β′-ZnAg [No. 221]
functional: r2SCAN
London magnetic penetration depth of the defect-free crystal (r2SCAN plus any SOC correction): 24 nm
intrinsic coherence length ξ_0 (r²SCAN, SOC-corrected where applicable): 10448 nm
λ⟨ω²⟩: 58.2 meV²
logarithmic average phonon frequency ω_log in r2SCAN, including any spin-orbit correction: 9.1 meV